First-principles data

We ran PBEsol on In2AlN3 [P3m1] (at 5 GPa) and found that its wavenumber of the lowest-lying optical phonon at the Brillouin zone centre (negative if imaginary) is 65.73 cm^-1, its mean κ_lat (T = 300 K) is 64.47 W m-1 K-1, its 300 K lattice thermal conductivity (LTC) transverse to the c axis is 72.55 W m-1 K-1, its c-axis κ_lat at 300 K is 48.33 W m-1 K-1 and its orientation-averaged phonon thermal conductivity at 300 K for isotopically pure material is 64.91 W m-1 K-1.

We ran MEAM (force field) on SiC [Imm2] (at 15 GPa) and found that its wavenumber of the lowest-lying optical phonon at the Brillouin zone centre (negative if imaginary) is -530.9 cm^-1.

When TiNbC [Pmmn, No. 59] is calculated with PET-MAD-S 1.6 (machine-learned potential), the wavenumber of the lowest-lying optical phonon at the Brillouin zone centre (negative if imaginary) is 125.5 cm^-1.

When Mn2OSe [I-42d] is calculated with PBEsol (remark: not the ground state), the wavenumber of the lowest-lying optical phonon at the Brillouin zone centre (negative if imaginary) is 66.45 cm^-1.

When Sr2TeI2 [P-3m1] (+2% biaxial strain in the (0001) plane) is calculated with PET-MAD-S 1.6+D3(BJ) (machine-learned potential), the wavenumber of the lowest-lying optical phonon at the Brillouin zone centre (negative if imaginary) is 46.41 cm^-1.

As measured, unstrained NbKO3 (orthorhombic, Amm2) has a thermal conductivity of 4 W/(m K). We ran PBEsol on rhombohedral NbKO₃ [R3m, No. 160] (biaxial ε_∥ = +0.8%, (112̄0) plane) and found that its wavenumber of the lowest-lying optical phonon at the Brillouin zone centre (negative if imaginary) is 171.7 cm^-1, its mean κ_lat (T = 300 K) is 8.011 W m-1 K-1, its 300 K lattice thermal conductivity (LTC) transverse to the c axis is 8.332 W m-1 K-1, its c-axis κ_lat at 300 K is 7.368 W m-1 K-1 and its orientation-averaged phonon thermal conductivity at 300 K for isotopically pure material is 8.056 W m-1 K-1.

When ZrMo2O8 [Pmn21] (+2% uniaxial strain along [010], other dimensions held) is calculated with PBEsol, the wavenumber of the lowest-lying optical phonon at the Brillouin zone centre (negative if imaginary) is 34.24 cm^-1, the one-third of the trace of the high-frequency dielectric tensor is 3.689 and the long-wavelength refractive index n_∞ averaged over polarisation directions is 1.921.

We ran N12 on TiSiC2 [P3m1] and found that its wavenumber of the lowest-lying optical phonon at the Brillouin zone centre (negative if imaginary) is 196.4 cm^-1.

We ran r2SCAN on SnPd₃ [Pmmn, No. 59] (with the lattice vectors of Ag₃Sn) and found that its wavenumber of the lowest-lying optical phonon at the Brillouin zone centre (negative if imaginary) is 31.64 cm^-1.

We ran r2SCAN on BiNa₂CsBr₆ [R3, No. 146] and found that its wavenumber of the lowest-lying optical phonon at the Brillouin zone centre (negative if imaginary) is 29.43 cm^-1, its one-third of the trace of the high-frequency dielectric tensor is 3.227, its long-wavelength refractive index n_∞ averaged over polarisation directions is 1.796 and its Δn (n_e − n_o) is -0.017.

When PrOF [P4/nmm] is calculated with SevenNet-l3i5 (machine-learned potential), the wavenumber of the lowest-lying optical phonon at the Brillouin zone centre (negative if imaginary) is 82.09 cm^-1.

When NbTiK₂O₆ [Fm3̄m, No. 225] is calculated with PET-OMAD-S (machine-learned potential), the wavenumber of the lowest-lying optical phonon at the Brillouin zone centre (negative if imaginary) is -73.12 cm^-1.

When SnRu₂Zr [Fm3̄m, No. 225] is calculated with HISS, the wavenumber of the lowest-lying optical phonon at the Brillouin zone centre (negative if imaginary) is 194.8 cm^-1.

We ran r2SCAN+D3(BJ) on 2H-VS2 [P63/mmc] and found that its wavenumber of the lowest-lying optical phonon at the Brillouin zone centre (negative if imaginary) is 32.86 cm^-1.

When CoTi₃Zr₃Se₂ [P6̄2m, No. 189] is calculated with PBEsol, the wavenumber of the lowest-lying optical phonon at the Brillouin zone centre (negative if imaginary) is 123.5 cm^-1, the ρ_ab (phonon-limited, 300 K) is 178.8 uOhm cm, the 300 K lattice-scattering resistivity along c is 25.23 uOhm cm, the dimensionless electron–phonon coupling λ_el-ph is 0.399 and the electron mean free path λ (300 K) is 3.433 nm.

When Hf2SnSSe5 [Cm] (+1% uniaxial strain along [010]) is calculated with rVV10, the wavenumber of the lowest-lying optical phonon at the Brillouin zone centre (negative if imaginary) is 36.85 cm^-1.

When AlScCu₂Se₄ [I4̄2m, No. 121] is calculated with r2SCAN, the wavenumber of the lowest-lying optical phonon at the Brillouin zone centre (negative if imaginary) is 56.08 cm^-1, the one-third of the trace of the high-frequency dielectric tensor is 7.528 and the long-wavelength refractive index n_∞ averaged over polarisation directions is 2.744.

We ran r2SCAN on ordered In₀.₈Al₀.₂As [I4̄, No. 82] and found that its wavenumber of the lowest-lying optical phonon at the Brillouin zone centre (negative if imaginary) is 64.63 cm^-1, its mean κ_lat (T = 300 K) is 15.10 W m-1 K-1, its 300 K lattice thermal conductivity (LTC) transverse to the c axis is 15.31 W m-1 K-1, its c-axis κ_lat at 300 K is 14.68 W m-1 K-1 and its orientation-averaged phonon thermal conductivity at 300 K for isotopically pure material is 15.12 W m-1 K-1.

We ran PBEsol on In₂GaScS₆ [Pm, No. 6] (with the lattice vectors of ScGaBi₂S₆) and found that its wavenumber of the lowest-lying optical phonon at the Brillouin zone centre (negative if imaginary) is 29.59 cm^-1, its one-third of the trace of the high-frequency dielectric tensor is 6.458 and its long-wavelength refractive index n_∞ averaged over polarisation directions is 2.541.

We ran Tersoff (force field) on wurtzite Si₀.₅Ge₀.₅ and found that its wavenumber of the lowest-lying optical phonon at the Brillouin zone centre (negative if imaginary) is 126.1 cm^-1.

When monoclinic NbAlO₄ [C2/m, No. 12] (uniaxial strain ∥ [010]: +3%, transverse dimensions constant) is calculated with r2SCAN, the wavenumber of the lowest-lying optical phonon at the Brillouin zone centre (negative if imaginary) is 107.7 cm^-1, the one-third of the trace of the high-frequency dielectric tensor is 3.912 and the long-wavelength refractive index n_∞ averaged over polarisation directions is 1.978.

We ran PBEsol on hexagonal VSi₂ ((112̄0) in-plane biaxial strain of +2%, no out-of-plane cell relaxation) and found that its wavenumber of the lowest-lying optical phonon at the Brillouin zone centre (negative if imaginary) is 155.9 cm^-1.

When KZn4Sb3 [P4/mmm] is calculated with HSE06, the wavenumber of the lowest-lying optical phonon at the Brillouin zone centre (negative if imaginary) is -60.51 cm^-1.

When MoHgInF6 [P312] is calculated with r2SCAN (remark: doubtful: two programs disagree under PBEsol), the wavenumber of the lowest-lying optical phonon at the Brillouin zone centre (negative if imaginary) is -209.2 cm^-1.